Simulation summary

MnGa$_2$S$_2$Se$_2$ (P1), substitutional mercury on the gallium site (site 2 of 2), on 1 of 10 sublattice sites by r2SCAN+rVV10 → net spin moment of the cell 24 μB, largest spin moment on one atom 4.361 μB
CaCoS$_2$O$_8$ (C2/m), neutral interstitial hydrogen atom, calculated in a cell of 36 atoms by r2SCAN+rVV10 → computed widest gap near the Fermi level 1.772 eV, computed gap between filled and empty levels 0.000 eV
ilmenite-type CuVO$_3$ (R-3), substitutional bismuth on the vanadium site, on 1 of 8 sublattice sites by TASK → net spin moment of the cell 2 μB, largest spin moment on one atom 0.380 μB
CaGa2SnO6 (R-3) by PBEsol → mean electron effective mass 0.35 m_e
Ba$_3$Ge$_4$ (Cmmm), neutral barium vacancy (site 2 of 5), calculated in a cell of 28 atoms by r²SCAN → computed gap between filled and empty levels 0.000 eV
Co$_5$Al$_6$ (Immm) by OFR2 (remark: doubtful: it includes the strain energy of another functional's geometry) → formation energy -0.55 eV/atom
MgRh2Ni (I-4m2), neutral N interstitial, 32-atom cell, from the pure elements by MACE-MPA-0 (machine-learned potential) → formation energy 0.12 eV
CaMgPd (Pnma) by r²SCAN → formation energy -0.61 eV/atom
KGaH (C2/m), substitutional cesium on the potassium site, on 1 of 24 sublattice sites by r²SCAN → substitution energy 0.24 eV
HgAl3GaSb4Te (Pm) by r²SCAN → mean electron effective mass 0.08 m_e
Sc$_4$ZnSeS$_2$ (P2/m) by r²SCAN → lattice constant a 6.575 Å, lattice constant b 3.685 Å, lattice constant c 6.623 Å, density 4.231 g/cm³, mean distance to the nearest neighbour 2.639 Å, mean distance from Zn to its 6 nearest neighbours 2.688 Å
Cd3Hg2S5 (Imm2), (010) surface, 10.3 Å film by r²SCAN → surface energy 0.26 J/m2
NaHS (R3m) by HSE06 → computed smallest direct gap 4.340 eV
Ti$_2$Si$_3$C$_5$ (Imm2), neutral antisite silicon on the titanium sublattice, 50 atoms per supercell, pure elements as reference by LDA (remark: doubtful: it includes the strain energy of another functional's geometry) → formation energy 0.02 eV
FeIr4Al3 (P4/mmm), neutral Fe vacancy, 32-atom cell by HSE12s → density of states within about 0.4 eV of the Fermi level 0.125 states/eV per atom, spin polarisation near the Fermi level 7.49 %, net spin moment of the cell 13.72 μB, largest spin moment on one atom 3.896 μB
MgCdZn$_3$Te$_5$ (Imm2), (010) face, 8.8-Å-thick slab by HSE06 → computed smallest direct gap 2.627 eV